LuLiTe2 (P-3m1), (11-20) slab, 4.2 Å slab
functional: DFT-PBEsol
conduction band minimum below the vacuum level: 4.03 eV